| crystal | symmetry | case | method | remark | result |
|---|---|---|---|---|---|
| zircon (ZrSiO4) | - | Ir atom occupying a Si lattice site (Ir_{Si}), chemical potentials referenced to the elemental phases | HSE06 | a hybrid suits this metal reservoir poorly; not checked against measurements | E_form at the VBM (q = -1) 13.69 eV; E_form at the VBM (q = -2) 18.52 eV; E_form at the VBM (q = -3) 23.58 eV; E_form at the VBM (q = -4) 28.94 eV |
| zinc-blende aluminum phosphide | No. 216 | Sc atom occupying an Al lattice site (Sc_{Al}), dopant-favourable growth limit, (Δμ_Sc, Δμ_Al) = (-3.39, -1.49) eV with respect to the elements | r2SCAN with HSE06 band edges | the defect may not keep this charge in a larger cell; not checked against measurements | E_form at the VBM (q = -1) 4.42 eV |
| luzonite Ga0.75Al0.25As | No. 215 | Sn atom occupying an As lattice site (Sn_{As}), ordered alloy, under the most favorable growth conditions for the defect, Δμ_Sn = 0 eV and Δμ_As = -0.9 eV relative to the elemental phases | r2SCAN with HSE06 band edges | not checked against measurements | E_form at the VBM (q = +1) 1.29 eV; E_form at the VBM (q = 0) 1.40 eV; E_form at the VBM (q = -1) 1.83 eV; defect formation energy E^f for a mid-gap Fermi level 0.99 eV |
| PbZrO3 | Pbam | Fe on Zr's site, in the growth that favours it most, with chemical potentials relative to the elements of -2.59 eV for Fe and -9.04 eV for Zr | r2SCAN with HSE06 band edges | the defect may not keep this charge in a larger cell; not checked against measurements | E_form at the VBM (q = +4) -0.22 eV |
| zinc-blende GaSb | F-43m | interstitial Ni, in the growth that favours it most, with chemical potentials relative to the elements of -0.53 eV for Ni | r2SCAN+rVV10 with HSE06 band edges | an unsure finite-size correction; a lower state may be missing; not checked against measurements | E_form at the VBM (q = -1) 3.46 eV; E_form at the VBM (q = -2) 4.58 eV |
| CaF2 | Fm-3m | Br on F's site, in the growth that favours it most, with chemical potentials relative to the elements of -3.53 eV for Br and -6.36 eV for F | r2SCAN with HSE06 band edges | the defect may not keep this charge in a larger cell; not checked against measurements | E_form at the VBM (q = -2) 21.61 eV |
| cubic ordered Mg0.75Cd0.25Te | No. 215 | Gd atom occupying a Cd lattice site (Gd_{Cd}), ordered alloy, under the most favorable growth conditions for the defect, Δμ_Gd = -2.64 eV and Δμ_Cd = 0 eV relative to the elemental phases | r2SCAN+rVV10 with HSE06 band edges + a polaron self-interaction correction | the guest's 4f shell is frozen; not checked against measurements | E_form at the VBM (q = 0) 2.25 eV |
| ordered Hf0.5Zr0.5O2 | No. 4 | Fe at an interstitial site (Fe_{i}), ordered compound, μi set to the pure elements | HSE06 | a lower state may be missing; a hybrid suits this metal reservoir poorly; not checked against measurements | E_form at the VBM (q = 0) 4.45 eV; E_form at the VBM (q = -1) 9.13 eV; E_form at the VBM (q = -2) 14.41 eV |
| CuAu-ordered Ga0.5Al0.5As | - | vanadium atom occupying an Al lattice site, ordered alloy, under the most favorable growth conditions for the defect, Δμ_V = -1.33 eV and Δμ_Al = -1.25 eV relative to the elemental phases | r2SCAN with HSE06 band edges | not checked against measurements | E_form at the VBM (q = +2) 1.52 eV; E_form at the VBM (q = +1) 1.21 eV; E_form at the VBM (q = 0) 1.20 eV; E_form at the VBM (q = -1) 2.79 eV; E_form at the VBM (q = -2) 5.24 eV; defect formation energy E^f for a mid-gap Fermi level 1.20 eV |
| Zn4SeS3 | P-43m | Al on Zn's site, an ordered alloy, in the growth that favours it most, with chemical potentials relative to the elements of -0.28 eV for Al and 0 eV for Zn | r2SCAN with HSE06 band edges + a hydrogenic model with r2SCAN's band mass | not checked against measurements | E_form at the VBM (q = 0) 1.21 eV |
| cubic dysprosium oxide | - | Ti at an interstitial site (Ti_{i}), chemical potentials referenced to the elemental phases | HSE06 | a lower state may be missing; not converged with the cell's size; a hybrid suits this metal reservoir poorly; the guest's 4f shell is frozen; not checked against measurements | E_form at the VBM (q = -1) 9.16 eV |
| rock-salt lead selenide | - | Si atom occupying a Pb lattice site (Si_{Pb}), dopant-favourable growth limit, (Δμ_Si, Δμ_Pb) = (0, -0.52) eV with respect to the elements | r2SCAN+rVV10 with HSE06 band edges | not checked against measurements | E_form at the VBM (q = +2) 0.53 eV; E_form at the VBM (q = +1) 1.21 eV; E_form at the VBM (q = 0) 1.38 eV; defect formation energy E^f for a mid-gap Fermi level 1.25 eV |